Calculated properties

The (110) surface of chalcopyrite magnesium silicon nitride (I-42d) (6.5 Å film) was studied in PBE0@PBE, where its electron affinity (EA) equals 2.15 eV. The (100) surface of Ga2AlAs2Sb (Imm2) (8.4 Å film) was studied in DFT-PBEsol, where its electron affinity (EA) equals 4.15 eV. Within PBEsol+D3, the (010) surface of BaNCSCl (P21/m) (9.3 Å film) is found to have an electron affinity (EA) of 1.72 eV. The (010) surface of Si2GeN4 (P2_1/m) (7.4 Å film) was studied in HSE06@PBE, where its electron affinity (EA) equals 4.38 eV. The (100) surface of TiBrCl (P4/nmm) (11.5 Å film) was studied in DFT-PBE, where its electron affinity (EA) equals 3.88 eV. Within DFT-PBEsol, the (010) surface of GaIn2P3 (Imm2) (18.2 Å film) is found to have an electron affinity (EA) of 4.05 eV. Within PBEsol+D3(BJ), a (110)-cut slab of mercury telluride (about 7 Å thick) is found to have an electron affinity (EA) of 4.29 eV. The (10-10) surface of hexagonal cadmium selenide (14.9 Å film) was studied in DFT (LDA), where its electron affinity (EA) equals 4.95 eV. Experiment gives CdSe (hexagonal, P63mc) an electron affinity of 4.95 eV. The (010) surface of AlY3O6 (Cm) (3.5 Å film) was studied in DFT-PBEsol, where its electron affinity (EA) equals 2.25 eV. Within DFT-PBEsol, a nanosheet of gallium selenide is found to have an electron affinity (EA) of 3.80 eV. A nanosheet of ordered InSe0.5S0.5 (R3m) (2 layers) was studied in r2SCAN+D3(BJ) (remark: doubtful), where its electron affinity (EA) equals 4.44 eV. A nanosheet of MoW2S6 (Cm) (2 layers) was studied in DFT-PBEsol (remark: doubtful), where its electron affinity (EA) equals 3.88 eV.